Ba2CaLaSe4 (space group P2/m) by r2SCAN+rVV10 -> centroid of the occupied Se 4p PDOS (E_F = 0) -3.90 eV
NbCoIr2 (space group Amm2) by DFT (r2SCAN) -> elastic modulus c44 158 GPa, elastic modulus c55 124 GPa, elastic modulus c66 136 GPa